DFT results

With LC-ωPBE-D3(BJ)/SMD//B3LYP-D4, we obtain for the aqueous cleavage of the Si-H bond of Si(SiH3)3-H (a cluster model of silicon) by water (3 further explicit waters, in pure water, associative path) (remark: this method missed its lab check; in ωB97M-V/SMD it lies below a neighboring minimum, so is no barrier from that side) a free energy of activation from the separated reactants to the first transition state at 25 °C (Si–O bond formation with 2 hydrogen transfers) of 126.4 kJ mol⁻¹.
With DD-PBE0 on HSE06 geometries, we obtain for interstitial W in monoclinic HfO2 [P21/c] (charge +3, spin 1/2, about C1 symmetry, nucleus: Hf with 7 O at 2.04 to 2.25 Å, 3.86 Å from the atom with the most spin) an integrated spin magnetization in the atom's Voronoi volume of 0.003 electrons.
Calculations on a Zn atom (neighbours O at 2.02, 2.03 and 2.12 Å; H at 1.66 Å; nearest metal Zn at 2.80 Å; 1.54 Å from the defect) at an O vacancy holding one H (charge +1; as H on metal; the missing O was bonded to 1 In and 2 Zn; nearest metals Zn at 1.5 Å, Zn at 1.6 Å, In at 2.5 Å, Ga at 2.9 Å and Zn at 3.4 Å) in a-InGaZnO4 (low density, 5.53 g/cc) with HSE06 ΔSCF on r²SCAN geometries (remark: not checked against measurements; a learned potential made the glass; without the cell's charged background, about 0.2 eV higher per unit of positive charge) yield a Zn 2p core-level binding energy shift relative to the Zn average in the defect-free film of 0.41 eV.
Calculations on the reaction N-H* + Ru(EtCp)2 → N-Ru(EtCp)* + EtCpH (Ru(EtCp)2 = bis(ethylcyclopentadienyl)ruthenium) at a full inhibitor layer of butanoic acid (bound by nPrCOOH + NH2* → C4H7O2* + NH3; 4.3 per nm²), less one molecule per cell, on amorphous Si3N4 with surface densities of 4.3 NH2 and 4.3 NH per nm² (1.16 nm² cell) with HSE06-D3(BJ)//r²SCAN+rVV10 (remark: not checked against measurements; its edge-sharing tetrahedra may be unusually reactive; one patch of a glass that a learned potential made; the slab has a lower form) yield a ΔE_rxn (separated reactants → adsorbed products) of 2.16 eV.
Calculations on the band of the symmetric C-H stretch of CH3 bonded to Ge (one mode per cell) at the reacting site after the step SiH3CH3(g) → SiH3* + CH3* (at neighbouring atoms of two dimers in one row (bare Ge and bare Ge)) on (2×1) Si(001) with H termination everywhere else (2.4 nm² cell) with r²SCAN+rVV10 (remark: not checked against measurements; this method's intensities are noisy on Si and Ge, and weak ones by twofold or more; the product may have lower forms) yield an absolute IR intensity A per cell (E-field perpendicular to the surface) of 2.1 km/mol.
Calculations on a Si atom (bonded to N of the surface) of reacted SiH4 (split into SiH2 (on N and Ta) and 2 × H (on Ta)) on distorted, bare (100) slab of cubic TaN (coverage 0.65 per nm²) with r²SCAN on r²SCAN+rVV10 geometries (remark: the thin slab distorts; the surface is metastable, as it has a lower form; other products may be lower) yield a net Bader charge of the silicon atom in the ground state of 1.48 e, an atoms-in-molecules (AIM) charge on Si with the core vacancy present and its charge counted of 1.10 e and an increase in the adsorbate's Bader electron population with the core hole (an overestimate of the charge transfer) of 1.38.
With r²SCAN+rVV10, we obtain for one H2O molecule in low-density amorphous SiO2 network (at one cell's lowest site, centred 2.69 Å from the nearest atom of the undisturbed glass, closest contact H to O 2.11 Å, at rest) (remark: the glass is a bond-switching model) a harmonic vibrational frequency of the guest's highest mode with the glass atoms frozen of 3830 cm-1, a 2nd largest harmonic wavenumber of the guest species with the host immobilized of 3740 cm-1, a 3rd highest harmonic vibrational wavenumber of the guest in the rigid glass of 1600 cm-1, a 4th highest harmonic frequency of the guest (host atoms fixed) of 450 cm-1, a 5th highest harmonic frequency of the guest (host atoms fixed) of 410 cm-1 and a 6th highest harmonic frequency of the guest (host atoms fixed) of 200 cm-1.
Calculations on MgZn2-type ZrRe2 (r2SCAN structure) with r2SCAN yield a ρ₀λ product along a (constant mean free path approximation) of 12.2 ×10⁻¹⁶ Ω m², a resistivity–mean free path product for transport along c, constant-λ approximation of 10.4 ×10⁻¹⁶ Ω m² and a ρλ (constant λ, from direction-averaged σ) of 11.6 ×10⁻¹⁶ Ω m².
With rev-vdW-DF2, we obtain for AlHF(ads) → AlF(ads) + H(ads) on RhAl(110) with mixed Al/Rh termination an Al-H bond length in the transition state (breaking bond) of 2.41 angstrom, a ν‡ (magnitude of the imaginary frequency, fixed slab) of 261 cm-1, a net atomic Bader charges summed over the adsorbate in the transition state of 0.83 e and a ZPE correction to E_a,fwd of -0.03 eV.
Calculations on the aqueous cleavage of the As-O bond of As(OH)2-OAs(OH)2 (a cluster model of the native oxide of a III-V compound of As) by acid hydrolysis with H3O⁺ (3 further explicit waters, etchant at 1 mol/L, associative path) with r²SCAN-D4/SMD//B3LYP-D4 (remark: this method missed its lab check; in ωB97M-V/SMD it lies below a neighboring minimum, so is no barrier from that side; probably too high, as the hydronium must stay beside the bond) yield an activation free energy from the separated reactants to the first transition state (As–O bond formation) at 25 °C of 58.7 kJ mol⁻¹ and a G_rel of transition state 2 (H transfer and As–O bond rupture, 25 °C, zero at the isolated reactants) of 45.1 kJ mol⁻¹.
With r²SCAN ΔSCF, we obtain for a Ta atom (bonded to 5 N at 2.06 to 2.51 Å and 1 O at 2.13 Å; in the electrode's outer plane) in a stack of monoclinic HfO2(001) between TaN(001) electrodes (remark: atoms' shifts narrowly missed their lab check; one small model of the interface; the stack has a lower, rebuilt form) a Ta 4f XPS binding energy difference (solid vs. Fermi level minus gas-phase TaF5 vs. vacuum level) of -11.33 eV and a Ta 4f binding energy shift relative to the average peak position in the electrode interior of 0.62 eV.
Calculations on Bi cluster with 4 atoms on Ta(110) (lowest heaped or upright form) with r²SCAN+rVV10 yield a d_min(Bi-Bi) in the cluster of 2.79 angstrom, a closest contact with a surface Ta atom of 2.84 angstrom, a net Bader charge of the cluster of -1.02 e, a cluster net spin magnetic moment from Hirshfeld analysis of 0.0 Bohr magnetons and an adhesion energy relative to the free cluster frozen in its supported geometry (positive = bound) of 6.95 eV.